## orthorhombic Ca2MnAs2 in Ibam, #72
r2SCAN results
u_rms(Ca) along a at 298 K: 0.118 angstrom
rms displacement of Ca along the b axis at 298 K: 0.107 angstrom
root-mean-square displacement of calcium along the c axis at 298 K: 0.100 angstrom
u_rms(Mn) along a at 298 K: 0.092 angstrom
rms displacement of Mn along the b axis at 298 K: 0.103 angstrom
root-mean-square displacement of manganese along the c axis at 298 K: 0.090 angstrom

## Sr2MgP2 in Cmc21
r2SCAN+rVV10 results
u_rms(Sr) along a at 298 K: 0.095 angstrom
rms displacement of Sr along the b axis at 298 K: 0.103 angstrom
root-mean-square displacement of strontium along the c axis at 298 K: 0.102 angstrom
u_rms(Mg) along a at 298 K: 0.088 angstrom
rms displacement of Mg along the b axis at 298 K: 0.099 angstrom
root-mean-square displacement of magnesium along the c axis at 298 K: 0.107 angstrom

## monoclinic ordered Sr0.5Ca0.5N in C2/m, #12
r2SCAN results
u_rms(N) along a at 298 K: 0.109 angstrom
rms displacement of N along the b axis at 298 K: 0.105 angstrom
root-mean-square displacement of nitrogen along the c axis at 298 K: 0.101 angstrom

## orthorhombic Ba2PdF6 in Cmce, #64
r2SCAN results
u_rms(F) along a at 298 K: 0.162 angstrom
rms displacement of F along the b axis at 298 K: 0.153 angstrom
root-mean-square displacement of fluorine along the c axis at 298 K: 0.154 angstrom

## MgZn2WO6 in R3
r2SCAN results
root-mean-square displacement of magnesium along the c axis at 298 K: 0.080 angstrom
√⟨u_⊥c²⟩ of Mg at 298 K: 0.071 angstrom
root-mean-square displacement of zinc along the c axis at 298 K: 0.144 angstrom
√⟨u_⊥c²⟩ of Zn at 298 K: 0.079 angstrom
root-mean-square displacement of tungsten along the c axis at 298 K: 0.058 angstrom
√⟨u_⊥c²⟩ of W at 298 K: 0.061 angstrom

## triclinic Ba2ZnB6O12 in P-1, #2
r2SCAN results
u_rms(Ba) along a at 298 K: 0.093 angstrom
rms displacement of Ba along the b axis at 298 K: 0.094 angstrom
root-mean-square displacement of barium along the c axis at 298 K: 0.117 angstrom
u_rms(Zn) along a at 298 K: 0.091 angstrom
rms displacement of Zn along the b axis at 298 K: 0.089 angstrom
root-mean-square displacement of zinc along the c axis at 298 K: 0.125 angstrom

## monoclinic Ba6Sc2Al4O15 in P2/c, #13
r2SCAN results
u_rms(Ba) along a at 298 K: 0.080 angstrom
rms displacement of Ba along the b axis at 298 K: 0.084 angstrom
root-mean-square displacement of barium along the c axis at 298 K: 0.086 angstrom
u_rms(Sc) along a at 298 K: 0.104 angstrom
rms displacement of Sc along the b axis at 298 K: 0.060 angstrom
root-mean-square displacement of scandium along the c axis at 298 K: 0.063 angstrom

## monoclinic Mg(NO3)2·2H2O in P2_1/c, #14
r2SCAN+rVV10 results
u_rms(H) along a at 298 K: 0.196 angstrom
rms displacement of H along the b axis at 298 K: 0.214 angstrom
root-mean-square displacement of hydrogen along the c axis at 298 K: 0.211 angstrom
u_rms(O) along a at 298 K: 0.120 angstrom
rms displacement of O along the b axis at 298 K: 0.147 angstrom
root-mean-square displacement of oxygen along the c axis at 298 K: 0.128 angstrom

## tetragonal CuZnRhF6 in P4_2nm, #102
r2SCAN results
root-mean-square displacement of copper along the c axis at 298 K: 0.089 angstrom
√⟨u_⊥c²⟩ of Cu at 298 K: 0.112 angstrom
root-mean-square displacement of zinc along the c axis at 298 K: 0.084 angstrom
√⟨u_⊥c²⟩ of Zn at 298 K: 0.097 angstrom
root-mean-square displacement of rhodium along the c axis at 298 K: 0.074 angstrom
√⟨u_⊥c²⟩ of Rh at 298 K: 0.081 angstrom

## triclinic Mn(N2H5)2(SO4)2 (manganese hydrazinium sulfate) in P-1, #2
r2SCAN+U+rVV10 results
u_rms(Mn) along a at 298 K: 0.106 angstrom
rms displacement of Mn along the b axis at 298 K: 0.111 angstrom
root-mean-square displacement of manganese along the c axis at 298 K: 0.117 angstrom
u_rms(N) along a at 298 K: 0.116 angstrom
rms displacement of N along the b axis at 298 K: 0.122 angstrom
root-mean-square displacement of nitrogen along the c axis at 298 K: 0.119 angstrom

## Ni4Ge3Si in P21/m
r2SCAN results
u_rms(Si) along a at 298 K: 0.074 angstrom
rms displacement of Si along the b axis at 298 K: 0.073 angstrom
root-mean-square displacement of silicon along the c axis at 298 K: 0.076 angstrom

## tetragonal SrLaCoO4 in I4mm, #107
r2SCAN+U results
root-mean-square displacement of strontium along the c axis at 298 K: 0.061 angstrom
√⟨u_⊥c²⟩ of Sr at 298 K: 0.072 angstrom
root-mean-square displacement of lanthanum along the c axis at 298 K: 0.057 angstrom
√⟨u_⊥c²⟩ of La at 298 K: 0.066 angstrom
root-mean-square displacement of cobalt along the c axis at 298 K: 0.058 angstrom
√⟨u_⊥c²⟩ of Co at 298 K: 0.049 angstrom

## rhombohedral Sr4PtO6 in R-3c, #167
r2SCAN results
root-mean-square displacement of strontium along the c axis at 298 K: 0.077 angstrom
√⟨u_⊥c²⟩ of Sr at 298 K: 0.081 angstrom
root-mean-square displacement of platinum along the c axis at 298 K: 0.055 angstrom
√⟨u_⊥c²⟩ of Pt at 298 K: 0.058 angstrom
root-mean-square displacement of oxygen along the c axis at 298 K: 0.080 angstrom
√⟨u_⊥c²⟩ of O at 298 K: 0.087 angstrom

## orthorhombic Ba4MgSi2N6 in Fddd, #70
r2SCAN results
u_rms(Ba) along a at 298 K: 0.105 angstrom
rms displacement of Ba along the b axis at 298 K: 0.097 angstrom
root-mean-square displacement of barium along the c axis at 298 K: 0.092 angstrom
u_rms(Mg) along a at 298 K: 0.077 angstrom
rms displacement of Mg along the b axis at 298 K: 0.098 angstrom
root-mean-square displacement of magnesium along the c axis at 298 K: 0.085 angstrom

## B27 titanium monosilicide
r2SCAN results
u_rms(Ti) along a at 298 K: 0.061 angstrom
rms displacement of Ti along the b axis at 298 K: 0.062 angstrom
root-mean-square displacement of titanium along the c axis at 298 K: 0.059 angstrom
u_rms(Si) along a at 298 K: 0.066 angstrom
rms displacement of Si along the b axis at 298 K: 0.058 angstrom
root-mean-square displacement of silicon along the c axis at 298 K: 0.063 angstrom

## rhombohedral Ba3YIrO6 in R-3c, #167
r2SCAN results
root-mean-square displacement of barium along the c axis at 298 K: 0.080 angstrom
√⟨u_⊥c²⟩ of Ba at 298 K: 0.078 angstrom
root-mean-square displacement of yttrium along the c axis at 298 K: 0.063 angstrom
√⟨u_⊥c²⟩ of Y at 298 K: 0.067 angstrom
root-mean-square displacement of iridium along the c axis at 298 K: 0.055 angstrom
√⟨u_⊥c²⟩ of Ir at 298 K: 0.061 angstrom

## KNaLaTaO5 in P4/nmm
r2SCAN results
root-mean-square displacement of tantalum along the c axis at 298 K: 0.067 angstrom
√⟨u_⊥c²⟩ of Ta at 298 K: 0.070 angstrom
root-mean-square displacement of oxygen along the c axis at 298 K: 0.112 angstrom
√⟨u_⊥c²⟩ of O at 298 K: 0.094 angstrom

## triclinic FeSc2VO6 in P1, #1
r2SCAN+U results
u_rms(V) along a at 298 K: 0.063 angstrom
rms displacement of V along the b axis at 298 K: 0.063 angstrom
root-mean-square displacement of vanadium along the c axis at 298 K: 0.065 angstrom
u_rms(O) along a at 298 K: 0.072 angstrom
rms displacement of O along the b axis at 298 K: 0.075 angstrom
root-mean-square displacement of oxygen along the c axis at 298 K: 0.078 angstrom

## tetragonal BaSrMn2O5 in P4/mmm, #123
r2SCAN+U results
root-mean-square displacement of barium along the c axis at 298 K: 0.085 angstrom
√⟨u_⊥c²⟩ of Ba at 298 K: 0.069 angstrom
root-mean-square displacement of strontium along the c axis at 298 K: 0.070 angstrom
√⟨u_⊥c²⟩ of Sr at 298 K: 0.067 angstrom
root-mean-square displacement of manganese along the c axis at 298 K: 0.062 angstrom
√⟨u_⊥c²⟩ of Mn at 298 K: 0.056 angstrom

## tetragonal BaYCuCoO5 in P4mm, #99
r2SCAN+U results
root-mean-square displacement of cobalt along the c axis at 298 K: 0.071 angstrom
√⟨u_⊥c²⟩ of Co at 298 K: 0.063 angstrom
root-mean-square displacement of oxygen along the c axis at 298 K: 0.097 angstrom
√⟨u_⊥c²⟩ of O at 298 K: 0.079 angstrom

## tetragonal K2NiO2 in I4/mmm, #139
r2SCAN+U results
root-mean-square displacement of potassium along the c axis at 298 K: 0.130 angstrom
√⟨u_⊥c²⟩ of K at 298 K: 0.130 angstrom
root-mean-square displacement of nickel along the c axis at 298 K: 0.112 angstrom
√⟨u_⊥c²⟩ of Ni at 298 K: 0.124 angstrom
root-mean-square displacement of oxygen along the c axis at 298 K: 0.115 angstrom
√⟨u_⊥c²⟩ of O at 298 K: 0.143 angstrom

## triclinic Fe3TiO6 in P1, #1
r2SCAN+U results
u_rms(Fe) along a at 298 K: 0.067 angstrom
rms displacement of Fe along the b axis at 298 K: 0.069 angstrom
root-mean-square displacement of iron along the c axis at 298 K: 0.072 angstrom
u_rms(Ti) along a at 298 K: 0.064 angstrom
rms displacement of Ti along the b axis at 298 K: 0.066 angstrom
root-mean-square displacement of titanium along the c axis at 298 K: 0.066 angstrom

## tetragonal AgZn2GaS4 in I-42m, #121
r2SCAN results
root-mean-square displacement of sulfur along the c axis at 298 K: 0.099 angstrom
√⟨u_⊥c²⟩ of S at 298 K: 0.096 angstrom

## orthorhombic GdPS in Pnma, #62
r2SCAN results
u_rms(Gd) along a at 298 K: 0.071 angstrom
rms displacement of Gd along the b axis at 298 K: 0.070 angstrom
root-mean-square displacement of gadolinium along the c axis at 298 K: 0.081 angstrom
u_rms(P) along a at 298 K: 0.084 angstrom
rms displacement of P along the b axis at 298 K: 0.082 angstrom
root-mean-square displacement of phosphorus along the c axis at 298 K: 0.082 angstrom